Ag2InSr2 [#127], (100) face, 8.1 Å thick layer | r2SCAN meta-GGA (remark: doubtful) | electronic density of states near the Fermi level (within about 0.2 eV): 0.637 states/eV per atom
TiVRu4Ni2 [Cmmm] | PET-OMat-S (machine-learned potential) | mixing energy relative to VRu2Ni and TiRu2Ni in the P4/mmm structure: -2.902 meV per atom
pyrite-type N2Pd, neutral H_i, supercell of 48 atoms, under palladium-rich conditions | MACE-MPA-0+D3(BJ) (machine-learned potential) | energy of formation: 0.39 eV
TiMo2S3Se3 [Cm] | DFT-LDA | formation enthalpy: -0.97 eV per atom
NbOI3 [C2], Mo substituting for Nb, 1 in 6 | rVV10 (remark: doubtful: the result may have an error that comes from the set-up or the analysis) | largest single-site spin moment (m_max): 0.461 μ_B
MoS2Se6W3 [#8], neutral S_W (next to 6 Se), simulation box of 24 atoms | r2SCAN+D3(BJ)-ATM (remark: doubtful) | net spin magnetic moment per cell: 0.166 μ_B | largest single-site spin moment (m_max): 0.067 μ_B
AuInPt6 [#123], Ga_Pt (next to 4 Au and 8 Pt), sublattice concentration 1/24 | r2SCAN meta-GGA | substitution energy E_sub: -0.99 eV
L12 AlNi3 | r2SCAN meta-GGA (remark: doubtful: it includes the strain energy of another functional's geometry) | formation enthalpy: -0.43 eV per atom; vs experimental value: formation enthalpy = -153.1 kJ/mol, or -0.3967 eV/atom (cubic, 298 K)